Formula & Space group & System & Theory & Result \\
\hline
cubic Rh (metallic rhodium) & Fm3̄m & Rh-site V impurity at the edge dislocation (b = 1/2⟨110⟩), Burgers vector b = 1/2⟨110⟩, ξ = ⟨112⟩, glide on (111), linear defect density of 1 per 9.3 Å & PBEsol & distance from V to its nearest atom (in the bulk) 2.64 Å; Löwdin charge of V (in the bulk) 0.40 e \\
cubic Si (elemental silicon) & Fd3̄m & vanadium interstitial at the 90° Shockley partial, Burgers vector 1/6⟨112⟩, line along ⟨110⟩, glide plane (111), core structure: glide set, with the single-period reconstruction, one defect per 15.4 Å of line & r²SCAN & distance from V to its nearest atom (in the bulk, charge +1) 2.47 Å; Löwdin charge of V (in the bulk, charge +1) 0.61 e; Hirshfeld moment of V (in the bulk, charge +1) 2.41 μB \\